At the r2SCAN+U level, Sr2ScCrO6 [C2/m] shows a saturation magnetization of 0.097 T.